First-principles data

| Compound | System | Method | Remark | Reaction energy at infinite separation of the adsorbed species [eV] |
|---|---|---|---|---|
| the reaction Si(CH3)3(N(C(CH3)(NCH3))(CH3))* → Me-amd* + Si(CH3)3* on Ru(0001) | Me-amd: N,N'-dimethylacetamidinate | rev-vdW-DF2 | not checked against measurements | -0.87 |